r2SCAN gives Zr2Ni2Sn (P4/mbm) (remark: has imaginary modes) a minimum phonon frequency (negative if imaginary) of -71 1/cm and a highest phonon frequency ω_max of 251 1/cm.